Crystal  Symmetry  Theory  Result
Zn2Pt3O8  C2/m, monoclinic  r2SCAN with spin–orbit coupling  spin splitting ΔEVB 0.00 meV; valence-band spin-splitting coefficient α 0.00 eV Å; spin-splitting energy ΔE (CB) 0.00 meV; conduction band spin splitting parameter αc 0.00 eV Å
Rb2LiCl3  Cmcm, orthorhombic  r2SCAN with spin–orbit coupling  spin splitting ΔEVB 0.00 meV; valence-band spin-splitting coefficient α 0.00 eV Å; spin-splitting energy ΔE (CB) 0.00 meV; conduction band spin splitting parameter αc 0.00 eV Å
Si(NH3)2F4  P21/c, monoclinic  r2SCAN with spin–orbit coupling  spin splitting ΔEVB 0.00 meV; valence-band spin-splitting coefficient α 0.00 eV Å; spin-splitting energy ΔE (CB) 0.00 meV; conduction band spin splitting parameter αc 0.00 eV Å
Tl2GaF5  Cmcm, orthorhombic  r2SCAN with spin–orbit coupling  spin splitting ΔEVB 0.00 meV; valence-band spin-splitting coefficient α 0.00 eV Å; spin-splitting energy ΔE (CB) 0.00 meV; conduction band spin splitting parameter αc 0.00 eV Å
Cs4RbNaAs2  P-6m2, hexagonal  r2SCAN with spin–orbit coupling  spin splitting ΔEVB 74 meV; spin-splitting energy ΔE (CB) 0.00 meV
rhombohedral C3S  R3m, rhombohedral  r2SCAN with spin–orbit coupling  spin splitting ΔEVB 0.00 meV; spin-splitting energy ΔE (CB) 0.00 meV
post-aragonite SrCO3  Pmmn  r2SCAN with spin–orbit coupling  spin splitting ΔEVB 0.00 meV; valence-band spin-splitting coefficient α 0.00 eV Å; spin-splitting energy ΔE (CB) 0.00 meV; conduction band spin splitting parameter αc 0.00 eV Å
RbTlPbO3  P21/m, monoclinic  r2SCAN with spin–orbit coupling  spin splitting ΔEVB 0.00 meV; valence-band spin-splitting coefficient α 0.00 eV Å; spin-splitting energy ΔE (CB) 0.00 meV; conduction band spin splitting parameter αc 0.00 eV Å
Cs5ScO4  Pmmn  r2SCAN with spin–orbit coupling  spin splitting ΔEVB 0.00 meV; valence-band spin-splitting coefficient α 0.00 eV Å; spin-splitting energy ΔE (CB) 0.00 meV; conduction band spin splitting parameter αc 0.00 eV Å
SrTeS3  P212121, orthorhombic  r2SCAN with spin–orbit coupling  spin splitting ΔEVB 10 meV; spin-splitting energy ΔE (CB) 19 meV; conduction band spin splitting parameter αc 0.15 eV Å
BaLaCdTaO6  Cm  r2SCAN with spin–orbit coupling  spin splitting ΔEVB 12 meV; valence-band spin-splitting coefficient α 0.28 eV Å; spin-splitting energy ΔE (CB) 98 meV
CsRb2MgCl5  Immm, orthorhombic  r2SCAN with spin–orbit coupling  spin splitting ΔEVB 0.00 meV; valence-band spin-splitting coefficient α 0.00 eV Å; spin-splitting energy ΔE (CB) 0.00 meV; conduction band spin splitting parameter αc 0.00 eV Å
In2SbP  Cm  r2SCAN with spin–orbit coupling  spin splitting ΔEVB 0.00 meV; valence-band spin-splitting coefficient α 0.62 eV Å; spin-splitting energy ΔE (CB) 0.00 meV; conduction band spin splitting parameter αc 0.78 eV Å
HgSb2S4  C2/m, monoclinic  r2SCAN with spin–orbit coupling  spin splitting ΔEVB 0.00 meV; valence-band spin-splitting coefficient α 0.00 eV Å; spin-splitting energy ΔE (CB) 0.00 meV; conduction band spin splitting parameter αc 0.00 eV Å
SrHfTeO6  P-31c, trigonal  r2SCAN with spin–orbit coupling  spin splitting ΔEVB 0.00 meV; valence-band spin-splitting coefficient α 0.00 eV Å; spin-splitting energy ΔE (CB) 0.00 meV; conduction band spin splitting parameter αc 0.00 eV Å
NaSiON  Pca21, orthorhombic  r2SCAN with spin–orbit coupling  spin splitting ΔEVB 0.00 meV; spin-splitting energy ΔE (CB) 0.00 meV
Cs2PbTa6Cl18  R-3, rhombohedral  r2SCAN with spin–orbit coupling  spin splitting ΔEVB 0.00 meV; valence-band spin-splitting coefficient α 0.00 eV Å; spin-splitting energy ΔE (CB) 0.00 meV; conduction band spin splitting parameter αc 0.00 eV Å
ZnAlF5·2H2O  Imma, orthorhombic  r2SCAN with spin–orbit coupling  spin splitting ΔEVB 0.00 meV; valence-band spin-splitting coefficient α 0.00 eV Å; spin-splitting energy ΔE (CB) 0.00 meV; conduction band spin splitting parameter αc 0.00 eV Å
Ba3Sc(CO3)F7  Cmcm, orthorhombic  r2SCAN with spin–orbit coupling  spin splitting ΔEVB 0.00 meV; valence-band spin-splitting coefficient α 0.00 eV Å; spin-splitting energy ΔE (CB) 0.00 meV; conduction band spin splitting parameter αc 0.00 eV Å
ordered Zr0.5Ti0.5S2  P-3m1, trigonal  r2SCAN with spin–orbit coupling  spin splitting ΔEVB 0.00 meV; valence-band spin-splitting coefficient α 0.00 eV Å; spin-splitting energy ΔE (CB) 0.00 meV; conduction band spin splitting parameter αc 0.00 eV Å
SrCuAlSe3  P21/m, monoclinic  r2SCAN with spin–orbit coupling  spin splitting ΔEVB 0.00 meV; valence-band spin-splitting coefficient α 0.00 eV Å; spin-splitting energy ΔE (CB) 0.00 meV; conduction band spin splitting parameter αc 0.00 eV Å
aluminum oxide chloride  Pmmn, orthorhombic  r2SCAN with spin–orbit coupling  spin splitting ΔEVB 0.00 meV; valence-band spin-splitting coefficient α 0.00 eV Å; spin-splitting energy ΔE (CB) 0.00 meV; conduction band spin splitting parameter αc 0.00 eV Å
Tl2HgCl4  Pbam, orthorhombic  r2SCAN with spin–orbit coupling  spin splitting ΔEVB 0.00 meV; valence-band spin-splitting coefficient α 0.00 eV Å; spin-splitting energy ΔE (CB) 0.00 meV; conduction band spin splitting parameter αc 0.00 eV Å
Ca2ScSbO6  P21/c  r2SCAN with spin–orbit coupling  spin splitting ΔEVB 0.00 meV; valence-band spin-splitting coefficient α 0.00 eV Å; spin-splitting energy ΔE (CB) 0.00 meV; conduction band spin splitting parameter αc 0.00 eV Å